SevenNet-0 (machine-learned potential) gives Sc6Ga2BAl3N12 (P31m, no. 157) a ΔH_f of -1.2 eV/atom. PBE+D3(BJ) predicts that the (100) surface of InAlO3 (C2/m, no. 12) (6.3 Å film) has a CBM depth below vacuum of 4.2 eV. HSEsol predicts that HfGeO4 (Cmmm, no. 65) (under -0.8% of biaxial strain in the (010) plane (on the ordered crystal's own axes)) has a calculated largest spacing between adjacent energy levels near the Fermi level of 3.356 eV and a calculated E_LUMO − E_HOMO of 3.356 eV. rigid-ion Morse (force field) gives the (010) surface of brookite TiO2 (Pbca, no. 61) (13.9 Å film) a surface energy σ of 2.0 J m⁻². As measured, TiO2 (brookite, Pbca) has a mean surface energy of 1 J/m² (calorimetry).